First-principles data

Within r²SCAN, a single N₂ molecule in an interstitial position in low-density (5.24 g/cm³) amorphous InGaZnO₄ (charge 0, as an N2 molecule, with N bonded to no metal, and N bonded to Zn at 2.41 Å) (remark: a learned potential made the glass) is found to have a N-N bond length of 1.093 Å, a highest harmonic wavenumber of the defect's atoms, with the host held of 2418 cm-1 and a mean Bader charge of that N of 0.00 e.
a N₂_i molecule in a-In-Ga-Zn-O at an In:Ga:Zn atomic ratio of 1:4:1 (molecular N₂, no metal in the first coordination shell of either N, defect in the 0 state) was studied in r²SCAN (remark: a learned potential made the glass), where its N-N bond length equals 1.096 Å, its highest harmonic wavenumber of the defect's atoms, with the host held equals 2362 cm-1 and its mean Bader charge of that N equals -0.05 e.
Within r²SCAN, an interstitial N2 molecule in amorphous In-Ga-Zn oxide (In:Ga:Zn = 2:2:1) (charge 0, as an N2 molecule, with N bonded to In at 2.61 Å, and N bonded to no metal) (remark: a learned potential made the glass) is found to have a N-N bond length of 1.097 Å, a highest harmonic wavenumber of the defect's atoms, with the host held of 2349 cm-1 and a mean Bader charge of that N of -0.06 e.
Within r²SCAN, the molecular N₂ interstitial defect in amorphous InGaO (In/Ga = 3/1) (charge 0, as an N2 molecule, with N bonded to In at 2.41 Å, and N bonded to no metal) (remark: a learned potential made the glass) is found to have a N-N bond length of 1.098 Å, a highest harmonic wavenumber of the defect's atoms, with the host held of 2335 cm-1 and a mean Bader charge of that N of -0.08 e.